Computed values

crystal  system  theory  remark  result
near-interfacial oxygen vacancy in the GeO2/Ge(110) system  interface 1, depth 4.4 Å into a-GeO2, 2 germanium neighbors  hybrid DFT (HSE06)  one site in one model; a metastable level; this method missed its lab check  +2/+1 CTL with respect to the VBM of Ge 0.10 eV; (+2/+1) charge transition level below the CBM of Ge 0.57 eV; defect level (+2/+1) above E_V of a-GeO2 3.37 eV; trap level (+2/+1) below E_C of a-GeO2 1.81 eV
a Ge vacancy near the interface of HfO2 on Ge(001)  3.2 Å into the Ge from interface 1, the upper (001) face of Ge against HfO2, at a site bonded to 4 Ge  TASK  one site in one model; includes a wider rearrangement of the stack; an unsure charge correction; the same calculation in HSE06 missed its lab check  +2/+1 CTL with respect to the VBM of Ge 0.51 eV